Simulation summary

compound & space group & system & theory & remark & ballistic conductance normalised to width [G₀/nm] & area-normalized ballistic conductance [×10¹⁵ S/m²] & ballistic conductance per unit area normalised by its bulk value & σ/σ_bulk (same constant τ) \\
\hline
Cu (copper) & Fm-3m & freestanding 0.54-nm-thick (100)-oriented thin film, 3 atomic layers, 300 K, current along [001] & r2SCAN & not checked against measurements & 8.28 & 1.20 & 1.08 & 1.05 \\